Calculated properties

| Crystal | Symmetry | Case | Method | Remark | Energy of formation [eV/atom] | observed |
|---|---|---|---|---|---|---|
| In₂SnTe | I-42d | - | WC | doubtful: it includes the strain energy of another functional's geometry | -0.10 | - |
| BaAgPO4 | P-42c | - | SevenNet-0+D3(BJ) (machine-learned potential) | - | -2.10 | - |
| Au2Ag4Sn3 | P-1 | - | r²SCAN | doubtful: it includes the strain energy of another functional's geometry | 0.02 | - |
| Ni3AgCu2Au2 | R3m | - | WC | doubtful: it includes the strain energy of another functional's geometry | 0.13 | - |
| AgCuBrI | P3m1 | - | PET-OMat-S (machine-learned potential) | - | -0.36 | - |
| ScBiS | P4/nmm | - | PET-OMat-S (machine-learned potential) | - | -0.88 | - |
| ordered CoGa₀.₂Al₀.₈ | P4/mmm | - | r²SCAN | - | -0.47 | - |
| TiW₃S₇Te | P3m1 | - | r2SCAN+D3(BJ) | - | -0.95 | - |
| CdSiAs₂ | Amm2 | - | HSE06 | doubtful: it includes the strain energy of another functional's geometry | -0.04 | CdSiAs2 (I-42d): formation enthalpy = -74.5 kJ/mol, or -0.193 eV/atom |
| ordered Ga₀.₆₂₅Al₀.₃₇₅As | Amm2 | - | r²SCAN | - | -0.52 | - |
| Ir7Ni | Fm-3m | - | SCAN+rVV10 | - | 0.01 | - |
| ordered Sn₀.₅Ge₁.₅C₃ | Imm2 | - | r²SCAN | - | 0.78 | - |
| HfIrSn | F-43m | - | LAK | doubtful: it includes the strain energy of another functional's geometry | -0.79 | - |
| NiNb₂O₆ | Cmmm | - | HSE06 | not the ground state | -2.51 | - |
| Ir₃Rh₃Pt₂Al₈ | Fmm2 | Fmm2 chemical order, 71% hetero-pairs | PBEsol | - | -0.99 | - |
| Sr₄In₅La | P4/mmm | - | r2SCAN+rVV10 | - | -0.56 | - |
| TaWIr₃Co₃ | Amm2 | - | PBEsol | - | -0.34 | - |
| Ba2OsBiO6 | R-3 | - | MACE-MPA-0 (machine-learned potential) | - | -1.97 | - |
| TiRhCoPb | F-43m | - | WC | not the ground state; doubtful: it includes the strain energy of another functional's geometry | -0.20 | - |
| ordered ZnS₀.₇₅Se₀.₂₅ | P3m1 | - | SevenNet-l3i5 (machine-learned potential) | - | -0.78 | - |
| EuSe₂ | P4/nmm | - | MACE-MPA-0 (machine-learned potential) | - | -1.38 | - |
| Pb₃Zn₂Te₅ | R-3m | - | PBEsol | - | -0.25 | - |
| Sc4AuNi2Zn | R-3m | - | WC | doubtful: it includes the strain energy of another functional's geometry | -0.54 | - |
| ordered In₀.₈Al₀.₂P₀.₂As₀.₈ | Cm | - | SevenNet-l3i5+D3(BJ) (machine-learned potential) | - | -0.24 | - |
| RbAgCu2H4 | F-43m | - | PBEsol | - | 0.22 | - |
| Sr₂Mn₂CP₂ | C2/m | - | r²SCAN | - | -0.63 | - |
| ZrPdSi3 | P2/m | - | PET-OMat-S (machine-learned potential) | - | -0.52 | - |
| Nb₂PtAg₃ | Pmm2 | - | WC | doubtful: it includes the strain energy of another functional's geometry | -0.01 | - |
| Mn₄GeTe₅ | R-3m | - | PET-OMat-S (machine-learned potential) | not the ground state | -0.08 | - |
| Ag₂AsOF₅ | Imm2 | - | r²SCAN | - | -1.62 | - |
| HfCdMg2 | P4/mmm | - | PET-MAD-S 1.6 (machine-learned potential) | - | 0.04 | - |
| Rh₆PdCu | C2 | - | OFR2 | doubtful: it includes the strain energy of another functional's geometry | 0.06 | - |